First-principles data

The reaction O-H* + Ru(chd)(CO)3 → O-Ru(CO)3(chd·H)* (Ru(chd)(CO)3 = tricarbonyl(1,3-cyclohexadiene)ruthenium) at a full inhibitor layer of (dimethylamino)trimethylsilane (bound by SiMe3(NMe2) + H* → SiC3H9* + C2H7N; 2.8 per nm²), less one molecule per cell, on amorphous SiO2 with 4.1 OH per nm² (1.45 nm² cell, gas at 10 Pa) was studied in transition-state theory on rev-vdW-DF2//r2SCAN+rVV10 (remark: not checked against measurements; one patch of a glass that a learned potential made; the product can fall back, so it assumes a further step that takes 1 s; the slab has a lower form; with estimated vibrations), where its log10 of the net rate per site in s⁻¹, ignoring competing reactions (150 °C) equals -19.2, its log10 of the net rate per site in s⁻¹, ignoring competing reactions (250 °C) equals -18.4 and its log10 of the net rate per site in s⁻¹, ignoring competing reactions (350 °C) equals -17.9. The reaction Ru(PhEt)(Et-chd) → Ru(PhEt)* + Et-chd* (Ru(PhEt)(Et-chd) = (1-ethyl-1,4-cyclohexadiene)(ethylbenzene)ruthenium) at a full inhibitor layer of aniline (bound by aniline → C6H6N* + ½ H2; 1.9 per nm²), less one molecule per cell, on bare Ru(0001) surface (in-plane cell area 1.57 nm², pressure of the gas 10 Pa) was studied in transition-state theory on rev-vdW-DF2//r2SCAN+rVV10 (remark: not checked against measurements; a by-product's leaving isn't counted; from a constrained structure, not a true saddle; the product can fall back, so it assumes a further step that takes 1 s; with estimated vibrations), where its log10 of the net rate per site in s⁻¹, ignoring competing reactions (150 °C) equals -9.2, its log10 of the net rate per site in s⁻¹, ignoring competing reactions (250 °C) equals -4.9 and its log10 of the net rate per site in s⁻¹, ignoring competing reactions (350 °C) equals -2.8. Within transition-state theory on rev-vdW-DF2//r2SCAN+rVV10, the reaction HCOOH → CHO2* + H* (by C-H scission) on bare W(110) surface (in-plane cell area 1.13 nm², pressure of the gas 10 Pa) (remark: this method missed its lab check on sticking probabilities) is found to have a log10 of the net rate per site in s⁻¹, ignoring competing reactions (150 °C) of 4.6, a log10 of the net rate per site in s⁻¹, ignoring competing reactions (250 °C) of 4.5, a log10 of the net rate per site in s⁻¹, ignoring competing reactions (350 °C) of 4.5 and a log10 of the net rate per site in s⁻¹, ignoring competing reactions (450 °C) of 4.5. The reaction [C2H3O2]* + RuCpEt(CO)2 → [C2H3O2]Ru(C5H5)Et(CO)* + CO (RuCpEt(CO)2 = dicarbonyl(cyclopentadienyl)(ethyl)ruthenium) at a full inhibitor layer of acetic acid (bound by AcOH + NH2* → C2H3O2* + NH3; 4.3 per nm²) on a-Si3N4 with an areal density of 4.3 per nm² for NH2 and 4.3 per nm² for NH (in-plane cell area 1.16 nm², pressure of the gas 10 Pa) was studied in transition-state theory on optB88-vdW//r2SCAN+rVV10 (remark: not checked against measurements; from a constrained structure, not a true saddle; its edge-sharing tetrahedra may be unusually reactive; one patch of a glass that a learned potential made; the separated products may be too high; the slab has a lower form; with estimated vibrations), where its log10 of the net rate per site in s⁻¹, ignoring competing reactions (150 °C) equals -18.2, its log10 of the net rate per site in s⁻¹, ignoring competing reactions (250 °C) equals -15.4 and its log10 of the net rate per site in s⁻¹, ignoring competing reactions (350 °C) equals -13.5. The reaction O-H* + MoO2Cl2 → O-MoO2Cl* + HCl at a full inhibitor layer of trimethoxy(propyl)silane (bound by Si(nPr)(OMe)3 + H* → SiC5H13O2* + CH4O; 2.5 per nm²) on amorphous HfO2 with 6.7 OH per nm² (1.19 nm² cell, gas at 10 Pa) was studied in transition-state theory on r2SCAN+rVV10 (remark: not checked against measurements; from a constrained structure, not a true saddle; one patch of a glass that a learned potential made; other bonds change too; with estimated vibrations), where its log10 of the net rate per site in s⁻¹, ignoring competing reactions (250 °C) equals -5.7, its log10 of the net rate per site in s⁻¹, ignoring competing reactions (400 °C) equals -4.6 and its log10 of the net rate per site in s⁻¹, ignoring competing reactions (550 °C) equals -3.9. The reaction Si-H* + BuSH → Si-SBu* + H2 (BuSH = butanethiol) on 2×1-reconstructed Si(100) with both atoms of each dimer terminated by one H apiece (in-plane cell area 1.18 nm², pressure of the gas 10 Pa) was studied in transition-state theory on optB88-vdW//r2SCAN+rVV10 (remark: r2SCAN+rVV10 missed its lab check on sticking probabilities; with estimated vibrations), where its log10 of the net rate per site in s⁻¹, ignoring competing reactions (150 °C) equals -14.1, its log10 of the net rate per site in s⁻¹, ignoring competing reactions (250 °C) equals -11.5, its log10 of the net rate per site in s⁻¹, ignoring competing reactions (350 °C) equals -9.7 and its log10 of the net rate per site in s⁻¹, ignoring competing reactions (450 °C) equals -8.4. The reaction Mo(C6H6)2 → Mo(C6H6)* + C6H6 on a-Al2O3 (7.2 OH/nm²) (in-plane cell area 1.11 nm², pressure of the gas 10 Pa) was studied in transition-state theory on r2SCAN+rVV10 (remark: this method missed its lab check on sticking probabilities; a higher saddle may lie on the way; a lower path may exist; a structure isn't fully relaxed; an upper limit; one patch of a glass that a learned potential made; other bonds change too; the slab has a lower form), where its log10 of the net rate per site in s⁻¹, ignoring competing reactions (150 °C) equals -10.3, its log10 of the net rate per site in s⁻¹, ignoring competing reactions (250 °C) equals -8.2, its log10 of the net rate per site in s⁻¹, ignoring competing reactions (350 °C) equals -6.7 and its log10 of the net rate per site in s⁻¹, ignoring competing reactions (450 °C) equals -5.6. The reaction [C2H5S]* + Ru(EtCp)2 → EtCp* + [C2H5S]Ru(EtCp) (Ru(EtCp)2 = bis(ethylcyclopentadienyl)ruthenium) at a full inhibitor layer of ethanethiol (bound by EtSH → C2H5S* + ½ H2; 6.1 per nm²), less one molecule per cell, on bare Cu(111) surface (in-plane cell area 1.48 nm², pressure of the gas 10 Pa) was studied in transition-state theory on r2SCAN+rVV10 (remark: not checked against measurements; a lower path may exist; from a constrained structure, not a true saddle; with estimated vibrations), where its log10 of the net rate per site in s⁻¹, ignoring competing reactions (150 °C) equals -38.0, its log10 of the net rate per site in s⁻¹, ignoring competing reactions (250 °C) equals -30.8 and its log10 of the net rate per site in s⁻¹, ignoring competing reactions (350 °C) equals -25.9. Within transition-state theory on r2SCAN+rVV10, the reaction SiMe3(NEt2) → SiMe3* + NEt2* (SiMe3(NEt2) = (diethylamino)trimethylsilane) on clean TiN (100) facet (in-plane cell area 1.16 nm², pressure of the gas 10 Pa) (remark: this method missed its lab check on sticking probabilities; the product can fall back, so it assumes a further step that takes 1 s; with estimated vibrations) is found to have a log10 of the net rate per site in s⁻¹, ignoring competing reactions (150 °C) of -10.2, a log10 of the net rate per site in s⁻¹, ignoring competing reactions (250 °C) of -11.0, a log10 of the net rate per site in s⁻¹, ignoring competing reactions (350 °C) of -11.6 and a log10 of the net rate per site in s⁻¹, ignoring competing reactions (450 °C) of -11.9. The reaction O-H* + hexyne → O-(hexyne·H)* (hexyne = 3-hexyne) on amorphous WO3 slab with a surface OH density of 4.1 per nm², modeling the native oxide on tungsten (in-plane cell area 1.46 nm², pressure of the gas 10 Pa) was studied in transition-state theory on rev-vdW-DF2//r2SCAN+rVV10 (remark: this method missed its lab check on sticking probabilities; one patch of a glass that a learned potential made; the product can fall back, so it assumes a further step that takes 1 s), where its log10 of the net rate per site in s⁻¹, ignoring competing reactions (150 °C) equals -2.3, its log10 of the net rate per site in s⁻¹, ignoring competing reactions (250 °C) equals -2.0, its log10 of the net rate per site in s⁻¹, ignoring competing reactions (350 °C) equals -2.1 and its log10 of the net rate per site in s⁻¹, ignoring competing reactions (450 °C) equals -3.6. Within transition-state theory on optB88-vdW//r2SCAN+rVV10, the reaction HfCl4 → HfCl3* + Cl* (with one of the surface's OH pulled off it and onto the Hf) on Cu2O(100) with 5.6 bridging OH/nm² (model of native copper oxide) (in-plane cell area 1.43 nm², pressure of the gas 10 Pa) (remark: r2SCAN+rVV10 missed its lab check on sticking probabilities; a lower path may exist; the product can fall back, so it assumes a further step that takes 1 s) is found to have a log10 of the net rate per site in s⁻¹, ignoring competing reactions (150 °C) of 3.4, a log10 of the net rate per site in s⁻¹, ignoring competing reactions (250 °C) of 2.9, a log10 of the net rate per site in s⁻¹, ignoring competing reactions (350 °C) of 1.1 and a log10 of the net rate per site in s⁻¹, ignoring competing reactions (450 °C) of -0.7.